DD-PBE0 on HSE06 geometries run on wurtzite gallium nitride (#186), complex of an iron-on-gallium substitution and a cadmium-on-gallium substitution (Fe_{Ga}–Cd_{Ga}), charge 0, spin 2, about C1 symmetry, nucleus: Ga with 4 N at 1.93 to 1.95 Å, 3.23 Å from the atom with the most spin finished: nuclear quadrupole coupling constant (NQCC) of gallium-69 = 10.7 MHz, integrated spin magnetization in the atom's Voronoi volume = 0.016 electrons